Computed values

Hf(NMe2)4 adsorbed on bare Nb(110), coverage 0.81 per nm², intact; rev-vdW-DF2; shortest bond from adsorbate N to surface Nb 2.32 Å